Computed values

Within mBEEF, Ba2SrInO (P4/mmm) is found to have an average DOS within approximately ±0.4 eV of the Fermi level of 0.629 states/eV per atom.
A substitutional P impurity at the C site (P_{C}) (next to 6 Ta) in VTa4C5 (#139) (substitution level 1/25) was studied in DFT (PBEsol) (remark: doubtful: the cells may differ in a second way, such as a distortion that only some of them made, so their differences needn't come from the stated change), where its average DOS within approximately ±0.4 eV of the Fermi level equals 0.411 states/eV per atom.
Within DFT (r2SCAN), Ti substituting for V in Cd2InVAs4 (I-4) (1 in 4) is found to have an average DOS within approximately ±0.4 eV of the Fermi level of 0.333 states/eV per atom.
Within hybrid DFT (HSE06), a substitutional Rh impurity at the Nb site (Rh_{Nb}) in cubic perovskite NbBaO3 (#221) (substitution level 1/7) is found to have an average DOS within approximately ±0.4 eV of the Fermi level of 0.154 states/eV per atom.